Computed values

[DFT-r2SCAN] Ge5SSeTe3 [Cm, monoclinic]: energy of formation = -0.08 eV/atom
[DFT-HSE06] Sc3Sb2Te [P-3m1, trigonal]: energy of formation = -1.21 eV/atom
[MACE-MPA-0 (machine-learned potential)] TiAg2Na2Se4 [C222, orthorhombic]: energy of formation = -0.79 eV/atom
[WC] CuIrNb2 [P4/mmm, tetragonal]: energy of formation = -0.20 eV/atom
[LAK] Al2Mo [Cmcm, orthorhombic]: energy of formation = -0.37 eV/atom
[DFT-HSE06] TiTa4CN4 [P3m1, trigonal] (remark: doubtful: it includes the strain energy of another functional's geometry): energy of formation = -1.15 eV/atom
[DFT (LDA)] Pd3Ca2Si [R-3m, rhombohedral]: energy of formation = -0.86 eV/atom
[TM] ZnCu2Sc [Fm-3m, cubic]: energy of formation = -0.22 eV/atom
[PET-MAD-S 1.6 (machine-learned potential)] AuCu3Ba8 [C2/m, monoclinic]: energy of formation = -0.11 eV/atom
[WC] Sb2GeO5 [Cmc21] (remark: doubtful: it includes the strain energy of another functional's geometry): energy of formation = -1.42 eV/atom
[r2SCAN+D3(BJ)-ATM] Zn2BeS3 [Imm2, orthorhombic]: energy of formation = -1.10 eV/atom
[r2SCAN+D3(BJ)] NbOFBr2 [C2, monoclinic]: energy of formation = -2.18 eV/atom
[r2SCAN+rVV10] LaPbO2Cl [P21/m]: energy of formation = -2.62 eV/atom
[DFT-HSE06] TlLiNaSb [R3m, rhombohedral] (remark: doubtful: it includes the strain energy of another functional's geometry): energy of formation = -0.36 eV/atom
[DFT-r2SCAN] BaEu4Ca [P4/mmm]: energy of formation = -0.01 eV/atom
[PET-OMat-S (machine-learned potential)] NiRhSb [P4/nmm, tetragonal]: energy of formation = -0.27 eV/atom
[DFT-PBEsol] AuK4Cl3 [Pm-3m, cubic]: energy of formation = -1.48 eV/atom
[mBEEF] CrCo4 [I4/m] (remark: doubtful: it includes the strain energy of another functional's geometry): energy of formation = 0.04 eV/atom
[MS-B86bl] MgAlSiN3 [P21]: energy of formation = -1.18 eV/atom
[GAM] SnAl2Te [I-42d, tetragonal]: energy of formation = 0.49 eV/atom
[rVV10] VTiS4 [P2/m, monoclinic]: energy of formation = -1.19 eV/atom
[DFT-PBEsol] AlGa3SbAs3 [P3m1, trigonal]: energy of formation = -0.26 eV/atom
[DFT-HSE06] SnPb2S2Te [P-3m1, trigonal]: energy of formation = -0.42 eV/atom
[SevenNet-l3i5+D3(BJ) (machine-learned potential)] GaAlNa2S4 [I-42m, tetragonal]: energy of formation = -1.19 eV/atom